formula, symmetry, case, theory, remark, isotropic ⁸⁹Y hyperfine coupling a [MHz], axial ⁸⁹Y hyperfine coupling b (A∥ = a + 2b) [MHz]
cubic Y2O3, -, "F substituting for O (FO), charge 0, spin 1/2, about C1 symmetry, nucleus: Y with 6 O at 2.24 to 2.37 Å, 3.67 Å from the atom with the most spin", DD-PBE0 on HSE06 geometries, "hardly checked against measurements for such a metal; this charge is never the stable one; the orbital term is left out, and may be large; the isotropic part lacks core polarization", -21.6, -2.82
β-Si3N4, No. 176, "Y substituting for Si (YSi), charge 0, spin 1/2, about Cs symmetry, nucleus: Y with 5 N at 2.08 to 2.84 Å, part of the defect, 2.17 Å from the atom with the most spin", r2SCAN on HSE06 geometries, the isotropic part lacks core polarization, 6.32, -2.23
α-quartz SiO2, P3221, "Y on Si's site, charge +1, spin 1, about C1 symmetry, nucleus: Y with 7 O at 1.99 to 2.74 Å, part of the defect, 3.24 Å from the atom with the most spin", DD-PBE0 on HSE06 geometries, "a lower, rearranged state exists; the isotropic part lacks core polarization", 3.33, -0.09
alpha-Al2O3, R-3c, "Y on Al's site, charge +1, spin 1/2, about C1 symmetry, nucleus: Y with 8 O at 2.06 to 3.07 Å, part of the defect, 4.19 Å from the atom with the most spin", HSE06 hybrid DFT, the isotropic part lacks core polarization, -8.29, -2.99
monoclinic HfO2, No. 14, "Y substituting for Hf adjacent to an O-site vacancy (YHf–VO), charge 0, spin 1/2, on the O site with 3 Hf at a mean 2.08 Å, about C1 symmetry, nucleus: Y with 6 O at 2.14 to 2.29 Å, part of the defect, 4.03 Å from the atom with the most spin", DD-PBE0 on HSE06 geometries, hardly checked against measurements for such a metal; the isotropic part lacks core polarization, -46.5, -4.70